Calculated properties

When a threefold-coordinated Si atom with one dangling bond and three N neighbours, near the interface between Si3N4 and the polar faces of Al0.25Ga0.75N (5.1 Å into the amorphous Si3N4 from interface 2, the N face, (000-1), of Al0.25Ga0.75N against Si3N4, total charge 0, reaction: Si-H + H′2 → Si-H′ + HH′) is calculated with r²SCAN+rVV10 (remark: one path at one site in one model; the products have a lower arrangement; not checked against measurements), the final-state energy minus the summed energies of the separate neutral passivated site and gas-phase H2 molecule is 2.07 eV. When a Ga dangling bond (backed by two As and one O) near the interface of Al2O3 on Ga-terminated GaAs(001) (0.8 Å into the GaAs from interface 1, the upper cation-terminated (001) face of GaAs against Al2O3, total charge 0, reaction: Ga-H + H′2 → Ga-H′ + HH′) is calculated with r²SCAN+rVV10 (remark: one path at one site in one model; not checked against measurements), the final-state energy minus the summed energies of the separate neutral passivated site and gas-phase H2 molecule is 0.56 eV. We ran r2SCAN meta-GGA on the •Ge≡O3 defect near the GeO2/Ge(001) interface (3.7 Å into the amorphous GeO2 from interface 2, total charge 0, reaction: Ge-H + H′2 → Ge-H′ + HH′) (remark: one path at one site in one model; the products have a lower arrangement; not checked against measurements) and found that its final-state energy minus the summed energies of the separate neutral passivated site and gas-phase H2 molecule is 0.24 eV. When an N dangling bond bonded to two Si and one Ga, close to the interface of Si3N4 on polar GaN faces (1.3 Å into the amorphous Si3N4 from interface 1, the Ga face, (0001), of GaN against Si3N4, total charge 0, reaction: N-H + H′2 → N-H′ + HH′) is calculated with HSE06 hybrid DFT (remark: one path at one site in one model; an end point may not be fully relaxed; the path dips below its end; not checked against measurements), the final-state energy minus the summed energies of the separate neutral passivated site and gas-phase H2 molecule is 1.24 eV. When an O dangling bond (backed by one Si) near the interface of SiO2 on Si0.75Ge0.25(001) strained to Si (5.3 Å into the amorphous SiO2 from interface 1, total charge 0, reaction: O-H + H′2 → O-H′ + HH′) is calculated with HISS (remark: one path at one site in one model; the products have a lower arrangement; the same calculation in HSE06 missed its lab check), the final-state energy minus the summed energies of the separate neutral passivated site and gas-phase H2 molecule is 0.05 eV.